Simulation summary

compound	system	functional	remark	thermochemical threshold energy at 0 K [eV]
gas-phase dissociative electron attachment e⁻ + Ge(OH)(iPr-amd) → Ge(OH)⁻ + iPr-amd	iPr-amd: N,N'-diisopropylacetamidinato	r2SCAN-D4//ωB97X-D3(BJ)	not checked against measurements	2.86
gas-phase ion-pair formation e⁻ + SeMe(OtBu) → Se(OtBu)⁻ + CH3⁺ + e⁻	-	CCSD(T)//ωB97X-D3(BJ)	not checked against measurements	10.49
the gas-phase dissociative ionization e⁻ + PdH(hfac) → Pd(hfac) + H⁺ + 2 e⁻	hfac: hexafluoroacetylacetonato	B2GP-PLYP-D3(BJ)//ωB97X-D3(BJ)	not checked against measurements	15.69
gas-phase dissociative ionization e⁻ + Si(OMe)3(dmp) → Si(OMe)3 + dmp⁺ (rearranged) + 2 e⁻	dmp: 3-dimethylaminopropyl	B2GP-PLYP-D3(BJ)//ωB97X-D3(BJ)	not checked against measurements	8.87
gas-phase ion-pair formation e⁻ + TaO(OH)(OtBu)2 → Ta(OH)(OtBu)2⁺ + O⁻ + e⁻	-	B2GP-PLYP-D3(BJ)//ωB97X-D3(BJ)	not checked against measurements	12.22
gas-phase dissociative electron attachment e⁻ + NbF5(OMe2) → NbF4(OMe2) + F⁻	-	r2SCAN-D4//ωB97X-D3(BJ)	not checked against measurements	2.39
gas-phase dissociative electron attachment e⁻ + BMe2(CH2SiMe3) → BMe2 + CH2SiMe3⁻	-	r2SCAN-D4//ωB97X-D3(BJ)	not checked against measurements	3.48
gas-phase dissociative electron attachment e⁻ + GaMe(NHtBu) → GaMe + NHtBu⁻	-	CCSD(T)//ωB97X-D3(BJ)	not checked against measurements	1.10
gas-phase ion-pair formation e⁻ + VHEt3 → VEt3⁺ (rearranged) + H⁻ + e⁻	-	CCSD(T)//ωB97X-D3(BJ)	not checked against measurements; some of this molecule's thresholds have a large triples correction	7.68
gas-phase dissociative ionization e⁻ + IrCp(vtms)(CO) → Ir(vtms)(CO)⁺ (rearranged) + Cp + 2 e⁻	vtms: vinyltrimethylsilane	r2SCAN-D4//ωB97X-D3(BJ)	not checked against measurements	10.54
gas-phase ion-pair formation e⁻ + Cr(CO)4(NCMe) → Cr(CO)4⁻ + MeCN⁺ + e⁻	NCMe: acetonitrile	B2GP-PLYP-D3(BJ)//ωB97X-D3(BJ)	not checked against measurements; spin-contaminated	11.99
gas-phase dissociative ionization e⁻ + CoCp(C2Me2)(CO) → Co(C2Me2)(CO) + Cp⁺ + 2 e⁻	C2Me2: 2-butyne	r2SCAN-D4//ωB97X-D3(BJ)	not checked against measurements; the double hybrid and the other functionals disagree	11.29
gas-phase dissociative electron attachment e⁻ + Se(NH2)(OtBu) → Se(NH2)⁻ + OtBu	-	ωB97M-V//ωB97X-D3(BJ)	not checked against measurements	0.94
gas-phase dissociative ionization e⁻ + NbF5(NHMe2) → NbF5 + HNMe2⁺ + 2 e⁻	-	ωB97M-V//ωB97X-D3(BJ)	not checked against measurements	9.58
gas-phase dissociative ionization e⁻ + SiCl2(OSiMe3) → SiCl2 + OSiMe3⁺ (rearranged) + 2 e⁻	-	CCSD(T)//ωB97X-D3(BJ)	not checked against measurements	9.95
gas-phase dissociative electron attachment e⁻ + PtCp(OH) → PtCp + OH⁻	-	CCSD(T)//ωB97X-D3(BJ)	not checked against measurements	2.18
the gas-phase dissociative electron attachment e⁻ + GeCl2(NHMe2) → GeCl2⁻ + HNMe2	-	CCSD(T)//ωB97X-D3(BJ)	not checked against measurements	-0.23
gas-phase dissociative ionization e⁻ + Cr(CO)5(SMe2) → Cr(CO)4(SMe2) + CO⁺ + 2 e⁻	-	PBE0-D3(BJ)//ωB97X-D3(BJ)	not checked against measurements	15.66
gas-phase dissociative ionization e⁻ + SeMe(NiPr2) → Se(NiPr2)⁺ + CH3 + 2 e⁻	-	PBE0-D3(BJ)//ωB97X-D3(BJ)	not checked against measurements	9.43
the gas-phase dissociative ionization e⁻ + LaCp2Br → LaCpBr + Cp⁺ + 2 e⁻	-	B2GP-PLYP-D3(BJ)//ωB97X-D3(BJ)	not checked against measurements	12.79
gas-phase dissociative ionization e⁻ + Fe(iPr-amd)2 → Fe(iPr-amd) + iPr-amd⁺ (rearranged) + 2 e⁻	iPr-amd: N,N'-diisopropylacetamidinato	ωB97M-V//ωB97X-D3(BJ)	not checked against measurements; a ground state's spin is unsure	9.96
gas-phase dissociative electron attachment e⁻ + ZnEt2(AsH3) → ZnEt(AsH3) + C2H5⁻	-	CCSD(T)//ωB97X-D3(BJ)	not checked against measurements	3.19
gas-phase dissociative ionization e⁻ + Ga(OH)(Me-amd)2 → Ga(Me-amd)2⁺ + OH + 2 e⁻	Me-amd: N,N'-dimethylacetamidinato	B2GP-PLYP-D3(BJ)//ωB97X-D3(BJ)	not checked against measurements	8.73
the gas-phase dissociative ionization e⁻ + Rh(NMe2)2 → Rh(NMe2) + NMe2⁺ (rearranged) + 2 e⁻	-	B2GP-PLYP-D3(BJ)//ωB97X-D3(BJ)	not checked against measurements	8.62
gas-phase dissociative ionization e⁻ + NbCl5(PMe3) → NbCl5⁺ + PMe3 + 2 e⁻	-	B2GP-PLYP-D3(BJ)//ωB97X-D3(BJ)	not checked against measurements	11.64
formation of the SnCl₃(NH₃)⁺/Cl⁻ ion pair in electron collisions with free SnCl₄(NH₃) molecules	-	CCSD(T)//ωB97X-D3(BJ)	not checked against measurements	6.87
gas-phase dissociative ionization e⁻ + AsMe2(tBu) → AsMe(tBu)⁺ + CH3 + 2 e⁻	-	ωB97M-V//ωB97X-D3(BJ)	not checked against measurements	10.03
gas-phase ion-pair formation e⁻ + MgPhCl → MgCl⁻ + Ph⁺ + e⁻	-	B2GP-PLYP-D3(BJ)//ωB97X-D3(BJ)	not checked against measurements	9.79
the gas-phase dissociative ionization e⁻ + CoCp(CO)(CNMe) → CoCp(CNMe)⁺ + CO + 2 e⁻	CNMe: methyl isocyanide	PBE0-D3(BJ)//ωB97X-D3(BJ)	not checked against measurements; the double hybrid and the other functionals disagree	7.40
the gas-phase dissociative electron attachment e⁻ + YCl3(thf) → YCl3⁻ + THF	thf: tetrahydrofuran	PBE0-D3(BJ)//ωB97X-D3(BJ)	not checked against measurements	0.00
gas-phase dissociative electron attachment e⁻ + NbF5(NMe3) → NbF5⁻ + NMe3	-	B2GP-PLYP-D3(BJ)//ωB97X-D3(BJ)	not checked against measurements	-0.46
gas-phase dissociative ionization e⁻ + AlMe2(NC4H8) → AlMe(NC4H8)⁺ + CH3 + 2 e⁻	ligand: pyrrolidino	B2GP-PLYP-D3(BJ)//ωB97X-D3(BJ)	not checked against measurements	9.57